{"formula": "MoReS4", "case": "sheet, +1.5% biaxial strain in its plane", "xc": "GGA-PBE", "work function Φ [eV]": 4.43}
{"formula": "TiZrSe₂Te₂", "case": "freestanding sheet", "xc": "HSE", "remark": "doubtful: this k-mesh is coarse for a metal", "work function Φ [eV]": 4.71}
{"formula": "chromium diselenide (CrSe₂)", "case": "freestanding sheet", "xc": "DFT-LDA", "work function Φ [eV]": 5.66}
{"formula": "GeSb₂SeTe₃", "case": "freestanding sheet, under an in-plane biaxial strain of +2.4%", "xc": "GGA-PBEsol", "remark": "doubtful", "work function Φ [eV]": 5.18}
{"formula": "titanium tribromide (TiBr₃)", "case": "freestanding sheet", "xc": "GGA-PBEsol", "work function Φ [eV]": 4.87}
{"formula": "VWSe4", "case": "sheet, on the lattice of MoWSe4", "xc": "WC", "remark": "doubtful", "work function Φ [eV]": 5.45}
{"formula": "carbon (C)", "case": "freestanding sheet, uniaxial strain of +1.2% in the sheet plane, transverse to the shortest primitive vector", "xc": "GGA-PBE", "remark": "doubtful", "work function Φ [eV]": 4.28}
{"formula": "SnHfS₂Se₂", "case": "freestanding sheet, under an in-plane biaxial strain of -1.5%", "xc": "GGA-PBEsol", "remark": "doubtful", "work function Φ [eV]": 5.95}